| Formula | System | Method | Remark | Result |
|---|---|---|---|---|
| SiO$_2$ (amorphous, dried, strained and exposed Si, free OH: 1.4/nm²) | surface Si atom (bonded to 4 O, and to N of the adsorbate; 1.5 Å below the adsorbate-free surface's top heavy atom) beside intact adsorbed NH3, coverage 0.69 × 10¹⁴ cm⁻² | PBEsol ΔSCF on r2SCAN+rVV10 geometries | its lab check passed, but had no case like this; one small patch, and a learned potential made the glass; the surface is metastable, as it has a lower form | core-level Si 2p3/2 binding energy (from the vacuum level of the adsorbate-free surface, calibrated to one measured line) 109.17 eV; core-level Si 2p3/2 binding-energy shift (relative to the substrate's own line) 0.60 eV |
| bare Si(100) p(2×2) surface with tilted dimers | surface Si atom (bonded to 3 Si, and to Al of the adsorbate; 0.1 Å below the adsorbate-free surface's top heavy atom; one of 2 alike) beside reacted AlHMe2 (split into CH4Al (on Si) and CH3 (on Si)), coverage 0.85 × 10¹⁴ cm⁻² | PBEsol ΔSCF on r2SCAN+rVV10 geometries | its lab check passed, but had no case like this; other products may be lower | core-level Si 2p3/2 binding energy (from the vacuum level of the adsorbate-free surface, calibrated to one measured line) 104.13 eV; core-level Si 2p3/2 binding-energy shift (relative to the substrate's own line) -0.21 eV |
| bare NiSi(010), in the setting Pnma, whose b is the shortest axis | surface Si atom (bonded to 4 Ni and Si, and to C of the adsorbate; level with the adsorbate-free surface's top heavy atom; one of 2 alike) beside reacted GaMe3 (split into CH3Ga (on Ni and Si) and 2 × CH3 (on Si)), coverage 0.89 per nm² | r2SCAN ΔSCF on r2SCAN+rVV10 geometries | its lab check passed, but had no case like this; the thin slab distorts; the surface is metastable, as it has a lower form; other products may be lower | core-level Si 2p3/2 binding energy (from the Fermi level, calibrated to one measured line) 99.30 eV; core-level Si 2p3/2 binding-energy shift (relative to the substrate's own line) -0.27 eV; initial-state part of the Si 2p3/2 shift (relative to the substrate's own line) -0.40 eV; final-state (screening) part of the Si 2p3/2 shift (relative to the substrate's own line) 0.13 eV |
| Si-terminated bare CoSi$_2$(111) surface (outermost trilayer Si-Co-Si) | Si atom (in H7NSi3; bonded to 3 H and N) of reacted trisilylamine (split into H7NSi3 (on Co and Si), H (on Co) and H (on Co and Si)), coverage 0.91 × 10¹⁴ cm⁻² | r2SCAN ΔSCF on r2SCAN+rVV10 geometries | its lab check passed, but had no case like this; other products may be lower | core-level Si 2p3/2 binding energy (from the Fermi level, calibrated to one measured line) 101.04 eV; core-level Si 2p3/2 binding-energy shift (relative to the substrate's own line) 1.65 eV; initial-state part of the Si 2p3/2 shift (relative to the substrate's own line) 0.07 eV; final-state (screening) part of the Si 2p3/2 shift (relative to the substrate's own line) 1.58 eV |